DFT results

| Formula | Case | Theory | Remark | (+2/+1) charge transition level above the VBM of 4H-SiC [eV] | (+1/0) charge transition level above the VBM of 4H-SiC [eV] |
|---|---|---|---|---|---|
| O on C's site near the interface of nitrided SiO2 on the polar faces of 4H-SiC | 3.3 Å into the 4H-SiC from interface 1, the Si face, (0001), of 4H-SiC against nitrided SiO2 | r²SCAN | one site in one model; the same calculation in HSE06 missed its lab check | 1.48 | 1.98 |